Simulation summary

Compound  Symmetry  Method  Theoretical gap between the highest occupied and lowest unoccupied levels [eV]
CrSi2  Fddd  mBJ  0.182